compound, space group, case, measured, theory, remark, result
Mg6CrS8, Fm-3m, at 300 K, -, r2SCAN meta-GGA, -, third-order anharmonic force in classically sampled thermal configurations as a percent of the harmonic force 21; percent of heat-carrying phonon scattering due to four-phonon processes 9; percentage of lattice thermal conductivity from wave-like tunnelling 17
orthorhombic Pd2In, "Pnma, no. 62", at 300 K, -, r2SCAN meta-GGA, -, third-order anharmonic force in classically sampled thermal configurations as a percent of the harmonic force 22; percent of heat-carrying phonon scattering due to four-phonon processes 10; percentage of lattice thermal conductivity from wave-like tunnelling 15
monoclinic SrCu(TeO3)2, "C2/c, no. 15", at 600 K, -, r2SCAN meta-GGA, -, 50% thermal conductivity accumulation frequency 46 cm-1; 90% thermal conductivity accumulation frequency 211 cm-1
CuAu-type In0.5Ga0.5As, -, -, "In0.5Ga0.5As (alloy): band gap 0.8 eV (polycrystal, 100 K, direct, n = 5e16 to 2.5e18 cm-3, photoconductivity)", r2SCAN+rVV10, -, calculated VBM–CBM gap 0.35 eV
LaHBr2, P63/mmc, -, -, r2SCAN+rVV10, -, maximum phonon frequency 1124 cm-1; frequency of the highest longitudinal optical (LO) mode at the Γ point 1124 cm-1; phonon band center 322 cm-1; equivalent Debye temperature for the first phonon frequency moment 619 K; largest phonon band gap 540 cm-1; vibrational zero-point energy 60.0 meV per atom
orthorhombic ordered AgSn0.5Si0.5Te2, "Fmm2, no. 42", conduction-band electrons, -, r2SCAN+SOC, "The undoped crystal's own electrons and holes change the coefficient by 10 μV/K or more up to 10¹⁸ per cm³ at 600 K and up to 10¹⁹ at 900 K, and the second set's often at heavier doping and lower temperature too. Those values hang on the gap, and on giving electrons and holes the same relaxation time. r2SCAN usually makes a gap too narrow. HSE06 gives these bands a gap of 0.70 eV", Seebeck coefficient S at T = 600 K and doping concentration 1e+18 cm⁻³ -313 μV/K; Seebeck coefficient S at T = 600 K and doping concentration 1e+19 cm⁻³ -224 μV/K; Seebeck coefficient S at T = 600 K and doping concentration 1e+20 cm⁻³ -123 μV/K; Seebeck coefficient S at T = 600 K and doping concentration 1e+21 cm⁻³ -102 μV/K
CrMoO4, I41md, -, -, r2SCAN+U and HSE06, signs depend on the cell's orientation, piezoelectric modulus d15 -2.6 pC/N; piezoelectric modulus d31 1.6 pC/N; piezoelectric modulus d33 -6.0 pC/N
orthorhombic Zn2SnO4, "Cmmm, no. 65", at 300 K, -, r2SCAN meta-GGA, -, 50% thermal conductivity accumulation frequency 69 cm-1; 90% thermal conductivity accumulation frequency 203 cm-1
monoclinic KLiTmF5, "P21/c, no. 14", at 300 K, -, r2SCAN meta-GGA, -, third-order anharmonic force in classically sampled thermal configurations as a percent of the harmonic force 21; percent of heat-carrying phonon scattering due to four-phonon processes 8; percentage of lattice thermal conductivity from wave-like tunnelling 22
monoclinic BaMg3Sn2, "C2/m, no. 12", -, -, r2SCAN+SOC, "The undoped crystal's own electrons and holes change the coefficient by 10 μV/K or more up to 10²¹ per cm³ at 300 K, up to 10²¹ at 600 K and up to 10²¹ at 900 K, and the second set's often at heavier doping and lower temperature too. Those values hang on the overlap, and on giving electrons and holes the same relaxation time. r2SCAN can close a real gap. HSE06 gives these bands no gap", "electrical conductivity divided by relaxation time (undoped, third-best conducting axis, 300 K) 52 ×10¹⁸ per Ω m s; electrical conductivity divided by relaxation time (undoped, third-best conducting axis, 600 K) 50 ×10¹⁸ per Ω m s; electrical conductivity divided by relaxation time (undoped, third-best conducting axis, 900 K) 47 ×10¹⁸ per Ω m s"
monoclinic ordered ZnSiSb0.5As1.5, "C2, no. 5", at 300 K, -, r2SCAN meta-GGA, -, 50% thermal conductivity accumulation frequency 45 cm-1; 90% thermal conductivity accumulation frequency 97 cm-1
orthorhombic SrLu2O4, "Cmcm, no. 63", conduction-band electrons, -, HSE06+SOC, -, Seebeck coefficient S at T = 900 K and doping concentration 1e+18 cm⁻³ -587 μV/K; Seebeck coefficient S at T = 900 K and doping concentration 1e+19 cm⁻³ -389 μV/K; Seebeck coefficient S at T = 900 K and doping concentration 1e+20 cm⁻³ -200 μV/K; Seebeck coefficient S at T = 900 K and doping concentration 1e+21 cm⁻³ -62 μV/K